Computed values

the (110) surface of tetragonal (P42/nmc) ZrO2 (indexed on the primitive cell, with water at a chemical potential of -1.0 eV from a free molecule's energy at 0 K, lowest termination found) was studied in r²SCAN+rVV10 (remark: not checked against measurements), where its water coverage equals 7.6 H2O per nm².
the (110) surface of m-phase (P21/c) HfO2 (with water at a chemical potential of -1.0 eV from a free molecule's energy at 0 K, lowest termination found) was studied in r²SCAN+rVV10 (remark: not checked against measurements), where its water coverage equals 7.9 H2O per nm².